When a Ga atom (with a share of the trapped electrons; neighbours O at 1.83, 1.99 and 1.99 Å; nearest metal Zn at 2.52 Å; 3.05 Å from the defect) at interstitial H (charge -1; as a hydroxyl; nearest metals Zn at 2.3 Å, Zn at 2.5 Å, Zn at 2.6 Å, Zn at 2.6 Å and Ga at 2.8 Å) in Ga-Zn-O in the amorphous phase (Ga:Zn at. ratio 1:1) is calculated with r2SCAN (remark: not checked against measurements; a learned potential made the glass; metals trap two of the electrons; without the cell's charged background, about 0.2 eV higher per unit of positive charge; with the core hole its sign may differ), the Ga 1s binding energy shift in the initial-state approximation, relative to the Ga mean in the pristine film is -0.05 eV and the initial-state Ga 1s core-level binding energy shift relative to the same atom in the defect-free structure is 0.02 eV.
When a Ga atom (bonded to 4 O; 3.13 Å from the defect) at interstitial H (charge +1; as a hydroxyl; nearest metals Ga at 2.4 Å, Ga at 2.4 Å, Ga at 2.7 Å, In at 3.1 Å and Ga at 3.1 Å) in amorphous In-Ga-Zn oxide (In:Ga:Zn = 1:4:1) is calculated with r2SCAN (remark: not checked against measurements; a learned potential made the glass; without the cell's charged background, about 0.2 eV higher per unit of positive charge; with the core hole its sign may differ), the Ga 1s binding energy shift in the initial-state approximation, relative to the Ga mean in the pristine film is 0.24 eV and the initial-state Ga 1s core-level binding energy shift relative to the same atom in the defect-free structure is 0.14 eV.